| compound | space group | method | N(E) within ~0.4 eV of EF [states/eV per atom] |
|---|---|---|---|
| NbMo₂ | No. 164 | OFR2 | 0.557 |